DFT results

According to DFT (PBEsol), the (11-20) facet of MoV2CrN4 [P3m1] (6.8 Å film) has a density of states within about 0.2 eV of the Fermi level of 0.685 states/eV per atom.
According to r2SCAN meta-GGA, the (0 1 0) facet of HfScGe4 [Amm2] (11.4 Å film) has a calculated band gap of 0.00 eV.
At the HSE06 hybrid DFT level, the (10-10) facet of Sn2Al3RuSc3 [P-62m] (18.0 Å film) shows a work function of 3.52 eV.
At the r2SCAN meta-GGA level, Co2NbTi3 [P4/mmm] shows an elastic constant C33 of 199.4 GPa, an elastic constant C44 of 69.56 GPa, a Poisson's ratio (Hill average) of 0.359, a longitudinal speed of sound in a polycrystal of 5.954 km/s, a transverse speed of sound in a polycrystal of 2.789 km/s and an elastic Debye temperature of 384.2 K.
At the r2SCAN meta-GGA level, the (11-20) facet of ordered MnAs0.5Sb0.5 [P-6m2] (7.5 Å film) shows a work function of 4.61 eV.
At the r2SCAN+SOC level, the (1 0 0) facet of BiHfMg [P4/nmm] (4.3 Å film) shows a surface energy of 1.14 J/m2.
At the PET-OMAD-S (machine-learned potential) level, the Zn_Mg defect in AgPt9Mg2 [P4/mmm] (1 in 4) shows a substitution energy of 1.02 eV.
According to r2SCAN meta-GGA, BaSbAs2 [C2/m] has a density of states within about 0.4 eV of the Fermi level of 0.091 states/eV per atom.
At the r2SCAN+rVV10 level, the N_O defect in rutile RuO2 (6.25% N) shows a density of states within about 0.4 eV of the Fermi level of 0.600 states/eV per atom.
At the HSE06 hybrid DFT level, the (1 0 0) facet of ZnAgHf [P4/nmm] (7.8 Å film) shows a density of states within about 0.2 eV of the Fermi level of 0.562 states/eV per atom.
At the DFT (PBEsol) level, ordered Hf0.5Ti1.5Pt3 [Amm2] shows a formation energy of -0.95 eV/atom.
At the DFT (PBEsol) level, the (1 1 1) facet of ReRb2I6 [Fm-3m] (6.5 Å film) (remark: not the ground state) shows a surface energy of 0.06 J/m2.